Calculated properties

compound	case	method	remark	result
sinoite (disilicon dinitride oxide)	C replacing N, N↑ − N↓ equivalent to 0 μB at q = +1 and 1 μB at q = 0	HISS	such barriers missed their lab check, and real ones can be far lower	classical capture barrier from the configuration-coordinate curves (hole capture at charge 0) 0.06 eV; Marcus capture barrier (hole capture at charge 0) 0.07 eV
wurtzite gallium nitride	complex formed by Fe replacing Ga and a F interstitial, total magnetic moment 3 μB for q = +1 and 4 μB for q = 0, metastable configuration at q = 0	HSE06 hybrid DFT	the same atoms are lower as another defect; may be a broken-symmetry spin state; the pair isn't bound at some charges; from an extrapolated curve; such barriers missed their lab check, and real ones can be far lower	classical capture barrier from the configuration-coordinate curves (electron capture at charge +1) 1.68 eV; Marcus capture barrier (electron capture at charge +1) 1.65 eV; Marcus capture barrier (hole capture at charge 0) 0.05 eV